Formula & Case & Theory & Remark & Areal density of contacts from the film's O to the electrode's Ir [per nm²] & Shortest length of contacts from the film's O to the electrode's Ir [Å] & Mean length of contacts from the film's O to the electrode's Ir [Å] & Areal density of contacts from the film's Zr to the electrode's Ir [per nm²] & Shortest length of contacts from the film's Zr to the electrode's Ir [Å] & Mean length of contacts from the film's Zr to the electrode's Ir [Å] \\
\hline
shorted capacitor of polar (Pca21) Hf0.5Zr0.5O2 (001) on Ti-ended TiN(111) and under Ir(111) & 8 cation planes thick, ordered alloy, rock-salt TiN and fcc Ir strained to fit the film, abrupt single-domain model, polarization counted from cubic fluorite, polarized toward the top interface, at the interface that the polarization points toward & r2SCAN+rVV10 & not checked against measurements; the top electrode is strained by up to 6.9% & 7.6 & 2.12 & 2.13 & 15.1 & 2.82 & 3.01 \\